Simulation summary

Rb2Rh3Te6 (space group C2/m, No. 12) by rev-vdW-DF2 → formation energy -0.5 eV atom⁻¹
NiV9O15 (space group P-1) by r2SCAN meta-GGA (remark: the magnetic order is undecided) → largest local moment 1.50 μB, magnetisation μ0M 0.71 T, magnitude of the spin polarization at the Fermi level 100 %, ferromagnetic stabilization energy relative to the lowest competing magnetic order -23 meV per magnetic atom
Li2MgSnSe4 (space group I-4, No. 82) by DD-RSH-CAM with spin-orbit coupling → computed DD-RSH-CAM Eg(min. direct) − Eg(fundamental) 0.00 eV
Cu3AsSe2S2 (space group C2, No. 5) by r2SCAN meta-GGA → bulk modulus B0 74 GPa
V2FeSi (space group Ama2, No. 40) by derived from r2SCAN and from the RPA on formation and cohesion (on r2SCAN's orbitals) → absolute deviation of the functional's formation energy E_f from the RPA value 0.035 eV atom⁻¹
KAg2Cl3 (space group P-3m1, No. 164) by r2SCAN+rVV10 → modulus of rigidity 9 GPa, modulus of elasticity 26 GPa
Na2Sn(BO3)2 (space group R-3, No. 148) by r2SCAN meta-GGA → bulk modulus B0 94 GPa
Fe13Ge2 (space group P-1) by r2SCAN meta-GGA → modulus of rigidity 76 GPa, modulus of elasticity 197 GPa
Zr2B (space group R-3m, No. 166) by r2SCAN meta-GGA → formation energy -0.5 eV atom⁻¹
Hf3Nb2Ga3 (space group P63/mcm) by r2SCAN meta-GGA → modulus of rigidity 92 GPa, modulus of elasticity 228 GPa
Ag3PSe4 (space group Pmn21) by r2SCAN meta-GGA → ρ 5.71 g/cm³, energy relative to the most stable decomposition products 2 meV per atom, energy of cohesion 2.92 eV atom⁻¹
YTiO3F (space group C2/m, No. 12) by r2SCAN meta-GGA → modulus of rigidity 43 GPa, modulus of elasticity 111 GPa
MgZn2-type TiZn2 by r2SCAN+DMFT at 600 K with a fixed double counting, paramagnetic → Eg (DMFT, paramagnetic) 0.0 eV, equal-time local moment from DMFT 1.789 μB
LaCuNb2O7 (space group P4/mmm), (110) surface by r2SCAN meta-GGA → surface energy σ 1.0 J/m2
barium zirconium borate (space group R-3c, No. 167) by r2SCAN+rVV10 → magnetization M 0.0 μB/atom
zinc aluminate spinel (space group Fd-3m, No. 227) by an optimally tuned hybrid (PBE-based) → optimally tuned αSR 33.9 %, Wannier function spread (tuning orbital) 0.84 Å²
Mn2Co3Al (space group Cmmm, No. 65) by r2SCAN+DMFT at 600 K with a fixed double counting → DMFT magnetic-ion character of the band-edge states (lesser of the two edge values, 0 if there is no gap or a broad band defines it) 0.00 %, DMFT lasting moment m averaged over the Mn sites 3.13 μB
Na2O (space group Fm-3m), no spin by r2SCAN+U → ρ 2.48 g/cm³ [measured: Na2O (Fm-3m): density 2.395 g/cm³]
ZrNiZn4(001) surface (space group Pmma, No. 51), nonmagnetic calculation by r2SCAN meta-GGA → surface energy σ 1.5 J/m2
brannerite-type magnesium metavanadate (space group C2/m, No. 12) by r2SCAN meta-GGA → modulus of rigidity 39 GPa, modulus of elasticity 96 GPa
K2LiMnH6 (space group Fm-3m, No. 225) by r2SCAN meta-GGA → ρ 1.98 g/cm³, energy relative to the most stable decomposition products 47 meV per atom, energy of cohesion 2.30 eV atom⁻¹, density of states at the Fermi energy 0.13 per eV per atom
Fe10O11 (space group P-1) by r2SCAN+U → bulk modulus B0 164 GPa
Fe8Co (space group I4/mmm, No. 139) by r2SCAN meta-GGA → ρ 8.05 g/cm³, energy relative to the most stable decomposition products 1 meV per atom, energy of cohesion 4.73 eV atom⁻¹, density of states at the Fermi energy 0.70 per eV per atom
Ca8As5Br (space group I-4, No. 82) by r2SCAN+rVV10 → modulus of rigidity 30 GPa, modulus of elasticity 73 GPa